DFT results

compound & space group & case & theory & remark & result \\
\hline
an isolated pair of neutral Mg and Te atoms & - & lowest electronic state found, head-on collision, by centre-of-mass energy & scalar-relativistic MP2 & not checked against measurements & distance of closest approach (at 1000 eV) 0.531 Å \\
MoO(OH)Cl$_{2}$ on tetragonal MoSi$_{2}$(112) with Si termination & - & - & r2SCAN+rVV10//rev-vdW-DF2 & the same calculation in rev-vdW-DF2 missed its lab check & formation energy (against Mo(s), HCl(g), H2O(g) and H2(g)) -4.15 eV \\
boron nitride (BN) & F-43m & silicon in an interstitial position ($\mathrm{Si_{i}}$), at the chemical-potential limit giving the lowest formation energy, Δμ(Si) = 0 eV (elemental reference) & r2SCAN with HSE06 band edges & a lower state may be missing; not checked against measurements & formation energy with Fermi level at valence band top (charge +1) 11.06 eV \\
4H polytype of SiC (P6₃mc) with phosphorus substituted for 6.25% of its silicon atoms (3.0×10²¹ dopants per cm³) & - & periodic neutral impurity centers of 3m symmetry, pseudo-cubic site with a first shell of 4 C, pristine r2SCAN lattice vectors, non-SOC calculation & HSE06 on r2SCAN geometries & this method missed its lab check; another form is close in energy, and other methods may prefer it & optical effective mass (undoped host with as many electrons in rigid bands) 0.497 m_e; unscreened plasma energy (undoped host with as many electrons in rigid bands) 2.90 eV \\
the gas-phase dissociative ionization e⁻ + RhF(NH2) → Rh(NH2) + F⁺ + 2 e⁻ & - & - & CCSD(T)//ωB97X-D3(BJ) & not checked against measurements; a ground state's spin is unsure & thermochemical threshold energy at 0 K 21.60 eV \\
gaseous GaH3(NMe3) & - & name: trihydrido(trimethylamine)gallium & B2GP-PLYP-D3(BJ)//ωB97X-D3(BJ) & not checked against measurements & vertical ionization energy 9.71 eV; adiabatic ionization energy 8.62 eV \\
gaseous SnF4(PH3)⁺ & - & doublet, in loosely held pieces, cation of: tetrafluoro(phosphine)tin & ωB97X-D3(BJ) & - & Hirshfeld charge on the Sn atom 1.04 e; least positive Hirshfeld charge on one F atom -0.22 e; most positive Hirshfeld charge on one F atom -0.21 e; Hirshfeld spin population on the Sn atom 0.01; lowest Hirshfeld spin population on one F atom 0.00; highest Hirshfeld spin population on one F atom 0.06 \\
Ag substituting for Ta in amorphous TaN & - & site-averaged & RPBE on r2SCAN geometries & not checked against measurements; a learned potential made the glass & substitution energy (against bulk Ag and bulk Ta) 2.89 eV \\
pair of neutral Ar and Hf atoms in vacuum & - & lowest potential curve found, separated-atom asymptote set to zero & scalar-relativistic MP2 & not checked against measurements; lacks spin-orbit coupling, which matters here & interaction energy (2.8 Å apart) 0.326 eV; interaction energy (3 Å apart) 0.220 eV; interaction energy (3.25 Å apart) 0.110 eV; interaction energy (3.5 Å apart) 0.043 eV \\
tungsten (W) & Im-3m & tensile axis ∥ [211], all other σ$_{ij}$ = 0 & r²SCAN & - & distance between the W-W neighbours that the load stretches most (at 0% tensile strain) 2.743 Å; distance between the W-W neighbours that the load stretches most (at 1% tensile strain) 2.767 Å; distance between the W-W neighbours that the load stretches most (at 2.5% tensile strain) 2.804 Å; distance between the W-W neighbours that the load stretches most (at 5% tensile strain) 2.869 Å; distance between the W-W neighbours that the load stretches most (at 7.5% tensile strain) 2.932 Å; distance between the W-W neighbours that the load stretches most (at 10% tensile strain) 2.995 Å \\
Al-O bond-breaking reaction in wet etching of Al silicate by aqueous NH$_{3}$ (cluster model Al(OH)$_{2}$(H$_{2}$O)-OSi(OH)$_{3}$) & - & 3 additional explicit waters, etchant concentration 1 mol/L, via initial coordination of the entering group to the metal & ωB97M-V/C-PCM//B3LYP-D4 & this method missed its lab check; includes the metal's uptake of water; the metal may hold too few waters; forms with a further bridge, which can be much lower, were left out & Gibbs energy of the reactant complex relative to the separated reactants (25 °C) -41.9 kJ/mol; Gibbs energy of the first transition state relative to the separated reactants (Al-N forms, 25 °C) 3.8 kJ/mol; Gibbs energy of the first intermediate relative to the separated reactants (with the bond whole and a new group other than water on the metal, 25 °C) -20.1 kJ/mol; Gibbs energy of the second transition state relative to the separated reactants (2 H transfers, 25 °C) 10.1 kJ/mol; Gibbs energy of the second intermediate relative to the separated reactants (with the bond whole and a new group other than water on the metal, 25 °C) -5.4 kJ/mol; Gibbs energy of the third transition state relative to the separated reactants (Al-O breaks, 25 °C) 6.5 kJ/mol \\
non-crystalline In–Ga–Zn oxide with [In]:[Ga]:[Zn] = 3:1:2 & - & In atom (bonded to 5 O and 1 H; to 5 O without the defect; 2.29 Å from the defect) at an O vacancy holding one H (charge +1; as H on metal; the missing O was bonded to 4 In; nearest metals In at 2.0 Å, In at 2.3 Å, In at 2.4 Å, In at 2.4 Å and In at 3.4 Å) & HSE06 on r2SCAN geometries & such values missed their lab check, which had only other elements; a learned potential made the glass; the structure isn't a minimum in HSE06; includes a lasting rearrangement of the glass & quadrupole coupling C_Q of ¹¹⁵In -180 MHz \\
Ta$_{4}$N$_{5}$ & I4/m & r2SCAN lattice parameters and atomic positions & HSE06 + Boltzmann transport with a constant mean free path & not checked against measurements & transverse orbital magnetoresistance Δρ/ρ (averaged over three axes, with field times mean free path at 100 T nm) 0.79 %; transverse orbital magnetoresistance Δρ/ρ (averaged over three axes, with field times mean free path at 1000 T nm) 30 %; longitudinal orbital magnetoresistance Δρ/ρ (averaged over three axes, with field times mean free path at 100 T nm) 0.15 %; longitudinal orbital magnetoresistance Δρ/ρ (averaged over three axes, with field times mean free path at 1000 T nm) 4.4 % \\
bare (0001) surface of α-Al$_{2}$O$_{3}$ & - & B atom (bonded to 3 F, and to O of the surface) of intact adsorbed BF3, coverage = 0.73/nm2 & r2SCAN ΔSCF on r2SCAN+rVV10 geometries & its lab check passed, but had no case like this; partly dissociated, with a bond stretched by over 18% & core-level B 1s binding energy (from the vacuum level of the adsorbate-free surface, calibrated to one measured line) 199.68 eV \\
interstitial F in amorphous In-Ga oxide (In:Ga = 1:1) & - & charge -1, as a fluoride ion, with F bonded to In at 2.17 Å, In at 2.24 Å, In at 2.33 Å & r²SCAN & a learned potential made the glass & highest harmonic wavenumber of the defect's atoms, with the host held 363 cm-1; Bader charge of that F -0.80 e \\
clean (110) surface of molybdenum & - & reaction HfCl4 → HfCl3* + Cl* at a full inhibitor layer of ethanol (bound by EtOH → C2H5O* + ½ H2; 5.9 per nm²), A = 1.54 nm², P = 10 Pa & transition-state theory on r2SCAN+rVV10 & not checked against measurements; a higher saddle may lie on the way; from a constrained structure, not a true saddle; includes a rearrangement of the surface; the inhibitors move aside, over an unknown barrier; the top may be a constrained point on the way into the layer; with estimated vibrations & log10 of the prefactor of the reaction from the adsorbed state in s⁻¹ (250 °C) 12.1; log10 of the rate constant of the reaction from the adsorbed state in s⁻¹ (250 °C) 4.2 \\
dehydrated a-SiO$_{2}$ (strained, exposed Si sites, 1.4 free OH nm⁻²) & - & C atom (in C5HF6O2; bonded to H and 2 C) of reacted hexafluoroacetylacetone (enol) (split into C5HF6O2 (on Si) and H (on O)), coverage = 0.69/nm2 & r2SCAN ΔSCF on r2SCAN+rVV10 geometries & not checked against measurements; one small patch, and a learned potential made the glass; the surface is metastable, as it has a lower form; other products may be lower & core-level C 1s binding-energy shift (relative to C bonded to H and 2 C in gaseous Hhfac) -0.57 eV; initial-state part of the C 1s shift (relative to C bonded to H and 2 C in gaseous Hhfac) 0.23 eV; final-state (screening) part of the C 1s shift (relative to C bonded to H and 2 C in gaseous Hhfac) -0.80 eV \\
InGaZnO$_{4}$ (amorphous, quench rate = 270 K/ps) & - & O atom (bonded to 2 In and 1 Zn; 3.94 Å from the defect) at interstitial H (charge -1; as H on metal; nearest metals In at 1.8 Å, Zn at 2.1 Å, In at 2.8 Å, Ga at 3.1 Å and Zn at 3.3 Å) & r²SCAN & such values missed their lab check; a learned potential made the glass; usually not the lowest form at this charge; includes a lasting rearrangement of the glass & quadrupole coupling C_Q of ¹⁷O 5.21 MHz; field-gradient asymmetry η 0.72 \\
gaseous SeF5 & - & name: selenium pentafluoride & ωB97X-D3(BJ) & - & shortest Se-F distance (center to ligand) 1.675 Å; longest Se-F distance (center to ligand) 1.743 Å; smallest F-Se-F angle 90 degrees; largest F-Se-F angle 178 degrees \\
gaseous FeCp(SiH3)(CO)2 & - & name: dicarbonyl(cyclopentadienyl)(silyl)iron & PBE0-D3(BJ)//ωB97X-D3(BJ) & not checked against measurements; the double hybrid and the other functionals disagree & adiabatic ionization energy 7.47 eV \\
Si–N bond cleavage by aqueous NH$_{2}$O⁻ in the silicon nitride cluster model Si(NH$_{2}$)$_{2}$F-NHSiH$_{3}$ & - & associative pathway, 3 additional explicit waters, etchant concentration 1 mol/L & ωB97M-V/C-PCM//B3LYP-D4 & this method missed its lab check; the change with temperature is unreliable; probably overstates the barrier, as another protonated group would leave first; ωB97M-V's Si-N barriers are far below those from measured etch rates & log10 of the Eyring rate per bond in s⁻¹ (80 °C, 1 mol/L of etchant) 4.4 \\
pair of neutral Kr and Pb atoms in vacuum & - & lowest potential curve found, separated-atom asymptote set to zero & scalar-relativistic r2SCAN & not checked against measurements & interaction energy (0.8 Å apart) 684.7 eV; interaction energy (0.9 Å apart) 425.4 eV; interaction energy (1 Å apart) 270.6 eV \\
the aqueous reaction SiF(OSiH3)3 + H2O → HF + Si(OH)(OSiH3)3 & - & undissociated molecules at 1 mol/L in pure water, no explicit solvent & ωB97M-V/SMD//B3LYP-D4 & checked against only a few measurements; the continuum hydrates HF too weakly & Gibbs energy of reaction at 25 °C 32.2 kJ/mol; electronic energy of reaction 39.8 kJ/mol \\
decomposition of gaseous MoO$_{2}$Cl$_{2}$(OH$_{2}$)⁻ (loosely associated fragments) into neutral MoOCl$_{2}$(OH$_{2}$) and the O⁻ anion & - & - & ωB97M-V//ωB97X-D3(BJ) & not checked against measurements & dissociation energy at 0 K 6.66 eV \\